First-principles data

Formula, Space group, Method, Result
In2TaNbO8, "P2, No. 3", GGA-PBEsol, polycrystalline longitudinal elastic wave velocity vl 6.075 km s⁻¹; transverse acoustic velocity vT in polycrystalline form 3.056 km s⁻¹; Debye temperature from elastic constants 445.0 K
SrBi2S4, "Cmcm, No. 63", GGA-PBEsol, Debye temperature from elastic constants 234.2 K
Sc3Pd2Zn3Si, "P-62m, No. 189", HSE, formation energy from the elements -0.72 eV atom⁻¹
ordered Mg0.75Cd0.25S, "P-43m, No. 215", DFT-LDA, average volume per atom 22.8 Å^3/atom